rhombohedral gallium aluminum nitride Ga5AlN6 (R3) was studied in PBEsol+D3(BJ), where its CBM effective mass equals 0.20 m₀.
An atomically thin sheet of MoO3 (molybdenum trioxide) was studied in GLLB-SC, where its CBM effective mass equals 0.64 m₀.
Within DFT-r2SCAN, Sc2Ti2O7 (C2/m) (-0.75% uniaxial strain along [100]) (remark: doubtful) is found to have a CBM effective mass of 3.23 m₀.
rhombohedral Al6TeO12 (R-3) was studied in DFT-PBEsol, where its CBM effective mass equals 0.54 m₀.
monoclinic Sc4N3F3 (C2) was studied in DFT-PBEsol, where its CBM effective mass equals 1.84 m₀.
Within DFT-PBE, tetragonal calcium cadmium mercury sulfide CaCdHg6S8 (P-42m) (remark: doubtful: the gap is so narrow that the bands may be inverted) is found to have a CBM effective mass of 0.04 m₀.
monoclinic ordered GeS0.5Se0.5 (P2_1/m) ([010] axis strained uniaxially by -0.75%) was studied in rev-vdW-DF2, where its CBM effective mass equals 0.26 m₀.
tetragonal BAlN2 (P-4m2) was studied in DFT (LDA), where its CBM effective mass equals 0.42 m₀.